{"formula": "bare Cu(111) versus methylated amorphous SiO2 (a model of SiOCH), with 2.8 Si-CH3 and 1.4 OH per nm²", "case": "initial uptake of bis(ethylcyclopentadienyl)ruthenium after the inhibitor hexanethiol (100 Pa; a layer with a one-molecule gap in each cell wherever it stays), partial pressure of the precursor: 10 Pa", "xc": "transition-state theory on optB88-vdW//r2SCAN+rVV10 (no better than guessing on published processes)", "remark": "r2SCAN+rVV10 missed its lab check on sticking probabilities; first steps on ideal surfaces, not a film's selectivity; one patch of a glass that a learned potential made; the limits are for a further step that takes 1 s or no time; the slab may have a lower form; this approach missed its lab check on selectivity; uptake on Cu(111) is rough; uptake on SiOCH may be too high", "lower limit of log10 r_uptake(Cu(111)) − log10 r_uptake(SiOCH) at 150 °C": -15.9, "upper bound on log10 of the uptake-rate ratio, Cu(111) to SiOCH, at 150 °C": -12.2}